Within HSE06, monoclinic ordered Hf0.25Zr0.5Ti0.25O2 [No. 6] is found to have a theoretical Eg^dir of 5.232 eV.